Computed values

compound  space group  case  functional  remark  result
CaMgMn4O10  No. 38  -  MACE-MPA-0 (machine-learned potential)  not the ground state; without LO-TO splitting  highest-frequency Γ mode without LO–TO splitting 734 1/cm
HfNb2Cu  No. 123  -  PET-OMat-S (machine-learned potential)  -  heat of formation 0.1 eV per atom
AgBC4As4  No. 215  -  r²SCAN+D4  -  computed energy band gap 2.8 eV
UHg2  No. 191  +1.2% (0001) biaxial strain  MACE-MPA-0 (machine-learned potential)  -  energy difference ΔE with respect to the unstrained lattice 3.290 meV per atom; average in-plane normal stress (+ tensile, − compressive) 1.829 GPa